Calculated properties

## InGaZnO4 with an amorphous structure, O atom (neighbours Ga at 1.91 Å (which has 4 O), Ga at 1.94 Å (4 O), In at 2.20 Å (5 O), Zn at 2.24 Å (4 O); 3.59 Å from the defect) at an O vacancy (charge 0; the missing O was bonded to 1 In, 1 Ga and 2 Zn; nearest metals Ga at 1.7 Å, Zn at 1.8 Å, Zn at 2.3 Å, In at 2.4 Å and Zn at 3.2 Å), 1 eV broadening, energy scale calibrated to ZnO's measured peak
r2SCAN with a full core hole results
remark: such values missed their lab check; a learned potential made the glass
O K-edge onset energy (σ = 0.25 Mb): 532.79 eV
centroid energy of the O K-edge absorption spectrum between 528 and 548 eV: 538.43 eV
E_peak (O K-edge XAS, peak 1 of 3): 534.6 eV
energy of the 2nd of 3 peaks in the O K-edge XANES: 538.4 eV
hν at O K-edge XAS peak 3 of 3: 544.6 eV